DFT results

Crystal; Symmetry; Method; Result
FeMn₃Sc₂; P6₃/mmc, No. 194; DFT (r2SCAN); "N(E) within ~0.4 eV of EF 0.984 states/eV per atom; spin polarisation near the Fermi level -14.00 %; maximum atom-resolved spin moment 2.331 μB"
Ga₂Al₂CoFe₂; Fmmm, No. 69; PBEsol+DMFT; "long-time d-shell moment in the paramagnet (maximum over sites) 0.296 μB; maximum equal-time d-shell moment 1.686 μB; QP mass enhancement 1.421"
HfAu₂BaS₄; I222, No. 23; DFT (r2SCAN); volume 26.2 Å3/atom
RbHSe; P21/m; DFT-PBEsol; theoretical band gap 2.53 eV